Computed values

crystal; space group; case; theory; remark; result
clean α-Al₂O₃(0001); -; "F atom (in C5HF6O2; bonded to C; one of 6 alike) of reacted hexafluoroacetylacetone (enol) (split into C5HF6O2 (on Al) and H (on O)), adsorbed at a surface density of 0.73 × 10¹⁴ per cm²"; HSE06 ΔSCF on r2SCAN+rVV10 geometries; "not checked against measurements; other products may be lower"; F 1s binding energy minus that of F bonded to C in gaseous hexafluoroacetylacetone at 1.34 Å from its non-hydrogen neighbor -0.66 eV
Ru(0001), with a full layer of H in fcc hollows; -; "F atom (in HF, which has no bond to the surface; bonded to H) of reacted atomic F (turned into HF (with H from the slab, with no bond to the surface)), coverage 0.99 per nm²"; PBEsol ΔSCF on r2SCAN+rVV10 geometries; "not checked against measurements; other products may be lower; a charge-transfer final state, so the main line may lie higher"; ΔBE(F 1s) vs. F bonded to H in HF(g) (adsorbate-free surface work function Φ added) -4.48 eV
amorphous InGaZnO₄ with 6.9 OH groups/nm²; -; "F atom (bonded to In of the surface; F-surface In 2.15 Å) of reacted ClF3 (split into ClF2O (with O from the slab, on In) and F (on In)), adsorbed at a surface density of 0.86 × 10¹⁴ per cm²"; PBEsol ΔSCF on r2SCAN+rVV10 geometries; "not checked against measurements; one small patch, and a learned potential made the glass; the surface is metastable, as it has a lower form; other products may be lower"; core-level shift (CLS) of F 1s with respect to the mean over the distinct F atoms bound to Cl in the free ClF₃ molecule -4.90 eV
4H-silicon carbide; -; P_C–Fᵢ complex, 4H polytype, charge 0, on the C site with 4 Si at 1.88 to 1.90 Å, atom: F with 3 Si at 1.88 to 2.01 Å, 1 P at 2.25 Å and 5 C at 2.28 to 2.34 Å, part of the defect; HSE06 ΔSCF on r2SCAN geometries; such values missed their lab check, which had only other elements; F 1s core-level shift with respect to F_C in the +1 charge state -2.61 eV
cubic yttrium(III) oxide; Ia-3; F_O–V_Y complex, charge -2, on the Y site with 6 O at 2.28 Å, atom: F with 3 Y at 2.26 to 2.40 Å and 2 O at 2.79 to 2.81 Å, part of the defect; PBEsol ΔSCF on r2SCAN geometries; such values missed their lab check, which had only other elements; F 1s core-level shift with respect to F_O in the +1 charge state -1.32 eV
GaN (gallium(III) nitride); -; F_N–Sn_Ga complex, charge +1, atom: F with 3 Ga at 2.01 to 2.08 Å and 2 N at 2.56 Å, part of the defect; HSE06 ΔSCF on r2SCAN geometries; such values missed their lab check, which had only other elements; F 1s core-level shift with respect to F_N in the +2 charge state -1.39 eV
adsorbate-free Cu(111); -; "F atom (bonded to 3 Cu of the surface; one of 2 alike) of reacted XeF2 (split into Xe (with no bond to the surface) and 2 × F (on Cu)), adsorbed at a surface density of 1.14 × 10¹⁴ per cm²"; r2SCAN ΔSCF on r2SCAN+rVV10 geometries; "not checked against measurements; other products may be lower"; "ΔBE(F 1s) vs. F bonded to Xe in XeF₂(g) (adsorbate-free surface work function Φ added) -3.43 eV; initial-state component of the F 1s binding energy shift with respect to F bound to Xe in gaseous XeF₂, vacuum-referenced by adding the adsorbate-free surface's work function -0.39 eV; final-state term of ΔBE(F 1s) vs. F bonded to Xe in gas-phase XeF₂, after adding the work function Φ of the adsorbate-free surface -3.04 eV"
sinoite (disilicon dinitride oxide); -; F_O–V_O complex, charge -1, atom: F with 1 Si at 1.77 Å, part of the defect; r2SCAN ΔSCF; such values missed their lab check, which had only other elements; "F 1s core-level shift with respect to F_O in the +1 charge state -5.85 eV; initial-state component of the F 1s XPS chemical shift, referenced to fluorine substituting for oxygen in the +1 charge state -5.43 eV; final-state relaxation contribution to the F 1s BE shift (reference: F on the O sublattice at charge +1) -0.42 eV"
amorphous Si3N4 with 4.3 NH2 and 4.3 NH per nm²; -; "F atom (bonded to B; one of 3 alike) of intact adsorbed BF3, coverage 0.86 per nm²"; HSE06 ΔSCF on r2SCAN+rVV10 geometries; "not checked against measurements; one small patch, and a learned potential made the glass; the surface is metastable, as it has a lower form"; F 1s CLS vs. B-bonded F in gas-phase BF₃ -4.77 eV
clean NiAl(110); -; F atom (bonded to Al of the surface) of reacted CF3 (split into CF2 (on Ni) and F (on Al)), adsorbed at a surface density of 1.08 × 10¹⁴ per cm²; PBEsol ΔSCF on r2SCAN+rVV10 geometries; "not checked against measurements; other products may be lower"; ΔBE(F 1s) vs. F bonded to H in HF(g) (adsorbate-free surface work function Φ added) -5.98 eV
pristine (-111) facet of m-HfO₂; -; F atom (bonded to Hf of the surface) of reacted ClF3 (split into ClF (on O) and 2 × F (on Hf)), adsorbed at a surface density of 0.76 × 10¹⁴ per cm²; PBEsol ΔSCF on r2SCAN+rVV10 geometries; "not checked against measurements; other products may be lower"; core-level shift (CLS) of F 1s with respect to the mean over the distinct F atoms bound to Cl in the free ClF₃ molecule -3.36 eV
bare TiN(100); -; "F atom (bonded to Ti of the surface; one of 2 alike) of reacted octafluorocyclobutane (split into C4F6 (on Ti) and 2 × F (on Ti)), coverage 0.86 per nm²"; RPBE ΔSCF on r2SCAN+rVV10 geometries; "not checked against measurements; other products may be lower"; ΔBE(F 1s) vs. F bonded to C in C₄F₈(g) (adsorbate-free surface work function Φ added) -7.99 eV